Calculated properties

monoclinic K$_{2}$BiScTe$_{4}$ [P2/c, no. 13]; DFT-HSE06; computed smallest valence-to-conduction band separation at the same k-point: 2.37 eV; density: 5.01 g/cm³; energy relative to the most stable decomposition products: 4 meV/atom
tetragonal CsTlIn$_{2}$Te$_{4}$ [I422, no. 97]; DFT-HSE06; computed smallest valence-to-conduction band separation at the same k-point: 2.31 eV
hemimorphite (Zn$_{4}$Si$_{2}$O$_{7}$(OH)$_{2}$·H$_{2}$O); r²SCAN+rVV10; computed smallest valence-to-conduction band separation at the same k-point: 3.97 eV
orthorhombic AgIO$_{3}$ [P2$_{1}$2$_{1}$2$_{1}$, no. 19]; DFT-HSE06; computed smallest valence-to-conduction band separation at the same k-point: 4.16 eV [lab value: AgIO3 (Pca21): band gap 3.4 eV (approximate value)]
AgBI4 [Cc]; DFT-HSE06; computed smallest valence-to-conduction band separation at the same k-point: 3.50 eV
rhombohedral Li$_{5}$Ba$_{2}$Sb$_{3}$ [R3m, no. 160]; HSEsol; computed smallest valence-to-conduction band separation at the same k-point: 1.59 eV; computed band-gap energy (incl. SOC): 1.00 eV; density: 4.29 g/cm³; energy relative to the most stable decomposition products: 13 meV/atom
orthorhombic ordered LiBr$_{0.2}$Cl$_{0.8}$ [Cmcm, no. 63]; DFT-PBE; computed smallest valence-to-conduction band separation at the same k-point: 5.27 eV
Li2FeGeO4 [Pmn21]; r²SCAN+U; computed smallest valence-to-conduction band separation at the same k-point: 2.18 eV
KCa2InBr6 [Amm2]; DFT-HSE06; computed smallest valence-to-conduction band separation at the same k-point: 4.41 eV
monoclinic ThSeBr$_{2}$ [C2/m, no. 12]; DFT-HSE06; computed smallest valence-to-conduction band separation at the same k-point: 2.77 eV
rhombohedral Ga$_{3}$O$_{3}$(PO$_{4}$) [R3m, no. 160]; DFT-r2SCAN; computed smallest valence-to-conduction band separation at the same k-point: 4.22 eV
monoclinic Li$_{2}$BaF$_{4}$ [P2, no. 3]; DFT-HSE06; computed smallest valence-to-conduction band separation at the same k-point: 9.02 eV
trigonal Pb$_{3}$ZnSi$_{5}$O$_{14}$ [P321, no. 150]; DFT-HSE06; computed smallest valence-to-conduction band separation at the same k-point: 4.50 eV; computed band-gap energy (incl. SOC): 4.02 eV; density: 5.93 g/cm³; energy relative to the most stable decomposition products: 79 meV/atom
triclinic Cu$_{2}$Mn$_{3}$F$_{10}$ [P-1, no. 2]; r²SCAN+U; computed smallest valence-to-conduction band separation at the same k-point: 1.11 eV
orthorhombic CaYO$_{2}$(NO$_{2}$) [Cmm2, no. 35]; DFT-HSE06; computed smallest valence-to-conduction band separation at the same k-point: 3.61 eV; density: 3.29 g/cm³
NaPbF3 [P63]; HSE06+D3; computed smallest valence-to-conduction band separation at the same k-point: 6.08 eV; density: 5.86 g/cm³; energy relative to the most stable decomposition products: 74 meV/atom